{"compound": "tetragonal HfTaC₂(100)", "space_group": "#129", "system": "4.8 Å thin film", "method": "r²SCAN", "vacuum work function [eV]": 3.7}
{"compound": "monoclinic Nb₂TiSe₆", "space_group": "#12", "system": "ultrathin sheet, layer count 1", "method": "r2SCAN+D3(BJ)", "vacuum work function [eV]": 5.1}
{"compound": "WReS3Se", "system": "sheet", "method": "r2SCAN+SOC", "remark": "doubtful", "vacuum work function [eV]": 4.6}
{"compound": "Ta2RuN3", "space_group": "P-62m", "system": "(10-10) surface, 13.3 Å film", "method": "HSE", "vacuum work function [eV]": 4.6}
{"compound": "Ni3AgSn3", "space_group": "Cm", "system": "(010) surface, 4.1 Å film", "method": "HSE", "vacuum work function [eV]": 4.5}
{"compound": "monoclinic Ba₈ZnGa₂(010)", "space_group": "#12", "system": "8.6 Å thin film", "method": "r²SCAN", "vacuum work function [eV]": 2.4}
{"compound": "hexagonal Zr₂TiNbN₄(112̄0)", "space_group": "#187", "system": "7.6 Å thin film", "method": "r2SCAN+rVV10", "vacuum work function [eV]": 4.0}
{"compound": "TiMo8", "space_group": "I4/mmm", "system": "(110) surface, 13.3 Å film", "method": "HISS", "vacuum work function [eV]": 4.7}
{"compound": "tetragonal Pt₈Pd(110)", "space_group": "#139", "system": "11.7 Å thin film", "method": "r²SCAN", "vacuum work function [eV]": 5.7}
{"compound": "Ti2TaMo6", "space_group": "C2/m", "system": "(100) surface, 7.7 Å film", "method": "GGA-PBEsol", "vacuum work function [eV]": 3.9}
{"compound": "triclinic TaNb₃Mo(010)", "space_group": "#2", "system": "10.3 Å thin film", "method": "r²SCAN", "vacuum work function [eV]": 3.7}
{"compound": "InSn", "space_group": "Pmmn", "system": "(001) surface, 6.7 Å film", "method": "GGA-PBEsol", "remark": "doubtful", "vacuum work function [eV]": 4.2}
{"compound": "orthorhombic CrCo₅(010)", "space_group": "#38", "system": "4.9 Å thin film", "method": "GGA-PBEsol", "vacuum work function [eV]": 4.6}
{"compound": "monoclinic Y₃Cu₄Zn₂(010)", "space_group": "#12", "system": "4.3 Å thin film", "method": "r²SCAN", "vacuum work function [eV]": 2.8}
{"compound": "Ca3Mg2In2", "system": "(001) film, about 10 Å thick (on the ordered crystal's own axes)", "method": "HSE", "vacuum work function [eV]": 2.5}
{"compound": "ThCr2Si2-type SrCo₂Si₂(100)", "system": "5.8 Å thin film", "method": "GGA-PBEsol", "vacuum work function [eV]": 3.7}